{"formula": "α-cristobalite SiO2(101) with 4.9 single silanols per nm²", "case": "band of the O-H stretch of weakly hydrogen-bonded OH bonded to Si (the lower in wavenumber of 2 such; 2 modes per cell) at the reacting site before the step Mo(CO)6 → Mo(CO)5* + CO, 1.6 nm² cell", "xc": "rev-vdW-DF2", "remark": "such values missed their lab check in r2SCAN+rVV10", "harmonic wavenumber (intensity-weighted mean) [cm-1]": 3539}